formula  system  functional  Zn-N distance (bond that the reaction forms) [Å]  Zn-N Mayer bond order (bond that the reaction forms)
product complex of the gas-phase ligand exchange Sc(N(CH3)2)3 + Zn(C2H5)2 → Sc(N(CH3)2)2(C2H5) + Zn(N(CH3)2)(C2H5)  calculated as a singlet  ωB97X-D3(BJ)  2.04  0.43